Calculated properties

compound & method & remark & log10 of the high-pressure rate constant in s⁻¹ (200 °C) & log10 of the high-pressure rate constant in s⁻¹ (300 °C) & log10 of the high-pressure rate constant in s⁻¹ (400 °C) \\
\hline
gas-phase reaction AlH2(NHMe) → AlH + MeNH2 & transition-state theory on ωB97M-V//PBE0-D3(BJ) & not checked against measurements; the program warned about an electronic state & -18.4 & -12.8 & -8.9 \\